{"compound": "YNiAs", "space_group": "P63mc, No. 186", "system": "on the lattice of YPdAs", "method": "MACE-MPA-0 (machine-learned potential)", "remark": "doubtful; without LO-TO splitting", "maximum zone-center phonon frequency (no LO-TO splitting) [cm-1]": 169}
{"compound": "Cd3SnSe4", "space_group": "I-42m, No. 121", "system": "-1% uniaxial strain along [100]", "method": "HSEsol", "volume [A^3/atom]": 30.0}
{"compound": "SrZn2", "space_group": "P6/mmm", "method": "BEEF-vdW", "softest optical mode frequency at q = 0 (negative if unstable) [cm-1]": 86.21}
{"compound": "Hf3ZrO8", "space_group": "P1, No. 1", "method": "HSE06", "computed bandgap energy [eV]": 5.47}
{"compound": "InGaS2Se", "space_group": "Cm", "system": "+0.75% biaxial strain in the (001) plane", "method": "HSE06", "remark": "without LO-TO splitting", "maximum zone-center phonon frequency (no LO-TO splitting) [cm-1]": 329}
{"compound": "La2NiPtZn", "space_group": "Cm, No. 8", "method": "r2SCAN", "density of electronic states g(E) within roughly 0.4 eV on either side of the Fermi level [states/eV per atom]": 0.723, "frequency of the highest optical mode at Γ in the computed cell [cm-1]": 169.5, "ΔE_mix vs. Immm La2Ni2Zn and Immm La2Pt2Zn [meV atom⁻¹]": -8.758}
{"compound": "Sc4GaAs5", "space_group": "Imm2, No. 44", "method": "LAK", "remark": "doubtful: it includes the strain energy of another functional's geometry", "enthalpy of formation [eV per atom]": -0.86}
{"compound": "SrLaAu2Sb2", "space_group": "P-3m1, No. 164", "method": "PBEsol", "room-temperature resistivity [uOhm cm]": 97.9}
{"compound": "Zn3SiGe2P6", "space_group": "C2", "method": "r2SCAN+SOC", "electron effective mass [m_e]": 0.19}
{"compound": "In3AlAs4", "space_group": "P3m1", "method": "r2SCAN", "volume [A^3/atom]": 27.0}
{"compound": "La6As3P", "space_group": "Cm, No. 8", "system": "+1.5% uniaxial strain along [100]", "method": "BEEF-vdW", "volume [A^3/atom]": 33.7}
{"compound": "Al5PSb4", "space_group": "R3m, No. 160", "method": "vdW-DF2", "enthalpy of formation [eV per atom]": -0.40}
{"compound": "CsZnInF6", "space_group": "P312", "method": "r2SCAN+SOC", "enthalpy of formation [eV per atom]": -2.81}
{"compound": "Rb2VF4", "space_group": "I4/mmm, No. 139", "system": "+1% biaxial strain in the (001) plane, other dimensions held", "method": "r2SCAN+D3(BJ)", "net magnetic moment μ [μ_B/atom]": 0.00}
{"compound": "rubidium silanide", "space_group": "P21/m, No. 11", "method": "r2SCAN", "computed bandgap energy [eV]": 2.30}
{"compound": "LaIr2SiAs", "space_group": "I4mm, No. 107", "method": "PET-OMAD-S (machine-learned potential)", "remark": "without LO-TO splitting", "maximum zone-center phonon frequency (no LO-TO splitting) [cm-1]": 381}
{"compound": "HfZr2S2Se4", "space_group": "P3m1, No. 156", "system": "-1.5% biaxial strain in the (0001) plane", "method": "PBE0", "computed bandgap energy [eV]": 1.37}
{"compound": "Au3AgZn4", "space_group": "R-3m, No. 166", "system": "+2.25% shear strain between [0001] and [11-20]", "method": "HSE06", "computed bandgap energy [eV]": 0.00}
{"compound": "NiSn", "space_group": "P63/mmc, No. 194", "method": "HSE06", "density of electronic states g(E) within roughly 0.2 eV on either side of the Fermi level [states/eV per atom]": 0.387, "average Fermi velocity [10⁵ m/s]": 9.611}
{"compound": "TiPdIn", "space_group": "P63/mmc", "method": "LAK", "enthalpy of formation [eV per atom]": -0.37}
{"compound": "ZrAuZn2", "space_group": "Fm-3m, No. 225", "method": "r2SCAN", "computed bandgap energy [eV]": 0.00}
{"compound": "Ti6AlIn2N3", "space_group": "C2/m, No. 12", "method": "SG4", "enthalpy of formation [eV per atom]": -1.17}
{"compound": "Ta3Mo5", "space_group": "Im-3m", "method": "revTPSS", "remark": "doubtful: it includes the strain energy of another functional's geometry", "enthalpy of formation [eV per atom]": -0.16}
{"compound": "Al2SSe2", "space_group": "Imm2", "method": "PET-OMAD-S (machine-learned potential)", "arithmetic mean of the Voigt and Reuss shear moduli [GPa]": 17.59, "isotropic Young's modulus in the Voigt–Reuss–Hill (VRH) scheme [GPa]": 43.31, "VRH Poisson's ratio": 0.231, "isotropic aggregate V_P [km s⁻¹]": 3.828, "transverse elastic wave velocity in the polycrystal [km s⁻¹]": 2.263, "Debye temperature (elastic) [K]": 260.2}
{"compound": "Al2SiTe", "space_group": "I-42d", "method": "revTPSS", "computed bandgap energy [eV]": 1.04}
{"compound": "ZrCo2P2", "space_group": "P-3m1, No. 164", "system": "+2% uniaxial strain along [11-20]", "method": "r2SCAN", "softest optical mode frequency at q = 0 (negative if unstable) [cm-1]": 163.7}
{"compound": "Ag2ZnPbS4", "space_group": "I-4", "system": "-1.5% biaxial strain in the (001) plane", "method": "LDA", "strain energy [meV atom⁻¹]": 1.879, "half-trace of the in-plane stress tensor (compression negative) [GPa]": -0.906}
{"compound": "LuZrPSe", "space_group": "R3m", "system": "on the lattice of ScZrPSe", "method": "r2SCAN", "room-temperature resistivity [uOhm cm]": 47.8}
{"compound": "Nb2TaRh", "space_group": "P4/mmm, No. 123", "method": "PET-OMat-S (machine-learned potential)", "elastic modulus C44 [GPa]": 62.02, "VRH Poisson's ratio": 0.383}
{"compound": "Ca5Se4Te", "space_group": "I4/m, No. 87", "system": "-3% biaxial strain in the (001) plane, other dimensions held", "method": "r2SCAN", "strain energy [meV atom⁻¹]": 22.11, "half-trace of the in-plane stress tensor (compression negative) [GPa]": -4.692}
{"compound": "CdHfZn", "space_group": "I4mm, No. 107", "method": "PBEsol", "density of electronic states g(E) within roughly 0.2 eV on either side of the Fermi level [states/eV per atom]": 0.536, "average Fermi velocity [10⁵ m/s]": 5.487, "arithmetic mean of the Voigt and Reuss shear moduli [GPa]": 46.88, "isotropic Young's modulus in the Voigt–Reuss–Hill (VRH) scheme [GPa]": 121.7, "elastic modulus C11 [GPa]": 144.0, "elastic modulus C12 [GPa]": 85.17}
{"compound": "Pb3HgS2Te2", "space_group": "P3m1, No. 156", "method": "PET-OMat-S (machine-learned potential)", "elastic modulus C11 [GPa]": 34.72, "elastic modulus C12 [GPa]": 35.77, "elastic modulus C13 [GPa]": 24.47, "elastic modulus C33 [GPa]": 21.62, "elastic modulus C44 [GPa]": -0.94}